Computed values

Calculations on HgZnSeTe [C2] (P1 order with 50% unlike pairs) with AM05 (remark: doubtful: it includes the strain energy of another functional's geometry) yield a ΔE vs. Cc order of 12.06 meV per atom.
With SCAN, we obtain for inverse Heusler CoFe2Si [F-43m, No. 216] a mean density of states in a window of roughly ±0.2 eV centred on E_F of 0.313 states/eV per atom, a mean magnitude of the group velocity on the Fermi surface of 4.973 10⁵ m/s, a spin polarization near the Fermi level of 71.35 % and a largest single-site spin moment (m_max) of 2.778 Bohr magnetons.
Calculations on BaCu2O2 [I41/amd, No. 141] (uniaxially strained by +2% along [100], zero transverse strain) with rigid-ion Morse (force field) yield a strain energy of 1.774 meV per atom and a σ (uniaxial, tension positive) of 1.723 GPa.
Calculations on Ag7Cu [Fm-3m, No. 225] ((100) in-plane biaxial strain of +2%, no out-of-plane cell relaxation) with r²SCAN yield a mean density of states in a window of roughly ±0.2 eV centred on E_F of 0.269 states/eV per atom, a strain energy of 9.413 meV per atom and a mean in-plane stress σ_∥ (positive = tensile) of 4.340 GPa.